Computed values

formula	symmetry	functional	result
La₂Pd₂O₇	Fd-3m, #227	r2SCAN for the defects, against the other code's G0W0 band edges	p-type pinning level above the G0W0 valence band edge -0.20 eV; n-type pinning energy below the G0W0 conduction band minimum -0.51 eV
AgCuSnTe₃	Cc, #9	HSE06 hybrid DFT	calculated lowest direct bandgap 0.35 eV; calculated E_g^SOC 0.16 eV
AgZn₂AlS₄	I-42m, #121	r2SCAN meta-GGA	D_calc 4.02 g/cc; decomposition energy ΔE_d (compound minus competing phases) 13 meV per atom; E_coh 3.58 eV atom⁻¹
Mg₂ZnTe₃	Cc, #9	HSE06 hybrid DFT	calculated E_g 2.87 eV